Calculated properties

CaZrP2 [R-3m] by DFT-r2SCAN → reflection dip wavelength λ_dip 440 nm, reflectivity at the dip 26 %